DFT results

formula  space group  theory  remark  result
Al2Mg2SbSe5  R-3m  r²SCAN+rVV10  the crystal is unstable  reaction energy for loss of selenium as a solid 1.18 eV/atom
Ba4LiSbSe3  P6_3/mmc  DFT (r2SCAN)  -  reaction energy for loss of selenium as a solid 4.76 eV/atom; mass of selenium liberated in step 1 relative to initial sample mass 25.9 %
orthorhombic lithium indium diselenide  -  r²SCAN+rVV10  -  reaction energy for loss of selenium as a solid 1.32 eV/atom; mass of selenium liberated in step 1 relative to initial sample mass 42.4 %
NdAgSe2  P-42_1m  r²SCAN+rVV10  the crystal is unstable  reaction energy for loss of selenium as a solid 0.14 eV/atom
K3SbSe4  I-43m  r²SCAN+rVV10  -  reaction energy for loss of selenium as a solid 0.29 eV/atom; mass of selenium liberated in step 1 relative to initial sample mass 14.2 %